Calculated properties

Within PBEsol, perovskite BaTiO$_3$:Y,Al (2 Y_Ba + 2 Al_Ti per 8 f.u.) (single quasi-random supercell, zero stress) (remark: not checked against measurements) is found to have an E$_{form}$ from 0.75 perovskite-type BaTiO$_3$ and 0.25 perovskite-type YAlO$_3$ of 304.6 meV per formula unit.